Simulation summary

Ta5Se2 (I4/mmm), ultrathin sheet, 2 layers thick
functional: OFR2
vacuum work function: 3.78 eV

MgCd3Se3Te (P3m1)
functional: r2SCAN
hole effective mass (harmonic mean over directions): 0.341 m0